Simulation summary

hydroxylated (-111) face of monoclinic-phase ZrO2 bearing 4.5 bridging OH groups per square nanometer, surface Zr atom (bonded to 6 O, and to O of the adsorbate; 1.3 Å below the adsorbate-free surface's top heavy atom) beside the adsorbed product of the step O-Hf(NEtMe)3* + H2O → O-Hf(NEtMe)2(OH)* + HNEtMe (earlier: Hf(NEtMe)4 binds at O-H and loses NEtMe as HNEtMe), areal coverage of 0.75 per square nanometer
functional: PBEsol ΔSCF on r²SCAN+rVV10 geometries
remark: its lab check passed, but had no case like this; the product may have lower forms; less sure, as electrons probably drifted into a level that the hole pulls down; less sure for a transition metal in a compound
Zr 3d5/2 chemical shift referenced to the substrate's own Zr 3d5/2 line: 0.27 eV